Simulation summary

[r2SCAN+rVV10] IrTi3Hf4Si8 (No. 6), neutral hafnium-on-titanium antisite defect (Hf_Ti) (site 1 of 3), supercell of 32 atoms: D(E) averaged from about 0.4 eV below to about 0.4 eV above EF = 0.400 states/eV per atom
[DFT (PBE)] RbCd2Hg2As3 (P-4m2): D(E) averaged from about 0.4 eV below to about 0.4 eV above EF = 0.346 states/eV per atom
[DFT (PBE)] NbZrBa2O6 (No. 123), oxygen-site nitrogen (N_O) (next to 2 Nb), site fraction 1/24: D(E) averaged from about 0.4 eV below to about 0.4 eV above EF = 0.180 states/eV per atom
[DFT (PBEsol)] Zn2NiLi (No. 225), lithium-site tungsten (W_Li), x_W = 25%: D(E) averaged from about 0.4 eV below to about 0.4 eV above EF = 0.439 states/eV per atom
[DFT-LDA] LiC12 (P6/mmm): D(E) averaged from about 0.4 eV below to about 0.4 eV above EF = 0.129 states/eV per atom
[DFT (PBE)] MnHf2 (No. 227), neutral vacancy on the hafnium sublattice (V_Hf) (6-fold site), supercell of 24 atoms: D(E) averaged from about 0.4 eV below to about 0.4 eV above EF = 0.974 states/eV per atom
[DFT (PBE)] Ni2O3 (No. 167): D(E) averaged from about 0.4 eV below to about 0.4 eV above EF = 0.670 states/eV per atom, spin polarization ratio near the Fermi energy = 7.64 %, largest atomic spin magnetic moment = 0.403 μB
[DFT (PBE)] In2Ir (No. 70): D(E) averaged from about 0.4 eV below to about 0.4 eV above EF = 0.543 states/eV per atom
[DFT (PBEsol)] AuInGa (F-43m), Pb substituting for In, 1 in 8 (remark: doubtful): D(E) averaged from about 0.4 eV below to about 0.4 eV above EF = 0.314 states/eV per atom
[r2SCAN+rVV10] MoWCr2Si8 (P-1): D(E) averaged from about 0.4 eV below to about 0.4 eV above EF = 0.112 states/eV per atom, energy relative to the composition-weighted average of WCrSi4 and MoCrSi4 in their C2/m forms = -0.309 meV atom⁻¹
[r2SCAN meta-GGA] Nb3ZrC4 (No. 166), neutral vacancy on the niobium sublattice (V_Nb) (site 1 of 2), supercell of 32 atoms: D(E) averaged from about 0.4 eV below to about 0.4 eV above EF = 0.283 states/eV per atom
[vdW-DF-C09] TaHfSi (No. 69), tantalum-site niobium (Nb_Ta), x_Nb = 8.33%: D(E) averaged from about 0.4 eV below to about 0.4 eV above EF = 0.535 states/eV per atom
[PBE+D3(BJ)] Ta2W2Se7Te (P3m1): D(E) averaged from about 0.4 eV below to about 0.4 eV above EF = 0.370 states/eV per atom
[DFT (PBEsol)] SnGe3 (P3m1): D(E) averaged from about 0.4 eV below to about 0.4 eV above EF = 0.116 states/eV per atom, highest zone-center phonon frequency of the computed cell = 266.6 cm-1
[r2SCAN meta-GGA] TaSTe (I-4m2), neutral Ta vacancy, 24-atom cell (remark: doubtful): D(E) averaged from about 0.4 eV below to about 0.4 eV above EF = 0.395 states/eV per atom
[WC] CuAu3 (No. 123), gold-site palladium (Pd_Au) (site 1 of 2), (001)-oriented, in-plane biaxial strain of +1.5%, 1 of 24 sites doped: D(E) averaged from about 0.4 eV below to about 0.4 eV above EF = 0.292 states/eV per atom
[PBE+D3(BJ)] ReMoS3Se (No. 156), biaxially strained by -3% in the (0001) plane: D(E) averaged from about 0.4 eV below to about 0.4 eV above EF = 0.274 states/eV per atom
[DFT (PBEsol)] La2C2IBr, 2D slab: D(E) averaged from about 0.4 eV below to about 0.4 eV above EF = 0.272 states/eV per atom
[r2SCAN+rVV10] Al5GaN3As3 (No. 156): D(E) averaged from about 0.4 eV below to about 0.4 eV above EF = 0.062 states/eV per atom
[DFT (PBE)] WGe2SiO8 (Cmm2): D(E) averaged from about 0.4 eV below to about 0.4 eV above EF = 0.238 states/eV per atom
[DFT (PBEsol)] GaTa3Be (No. 65): D(E) averaged from about 0.4 eV below to about 0.4 eV above EF = 0.517 states/eV per atom
[DFT (PBE)] TiMgSnTe4, 2D slab: D(E) averaged from about 0.4 eV below to about 0.4 eV above EF = 0.520 states/eV per atom, spin polarization ratio near the Fermi energy = 38.43 %, largest atomic spin magnetic moment = 0.485 μB
[DFT-LDA] Mg16ScAl12 (I-43m), Ag substituting for Mg (16-fold site), 1 in 16: D(E) averaged from about 0.4 eV below to about 0.4 eV above EF = 0.361 states/eV per atom
[DFT-LDA] Fe2PCl, phosphorus-site silicon (Si_P) in a sheet, x_Si = 11.1%: D(E) averaged from about 0.4 eV below to about 0.4 eV above EF = 0.880 states/eV per atom, spin polarization ratio near the Fermi energy = -15.98 %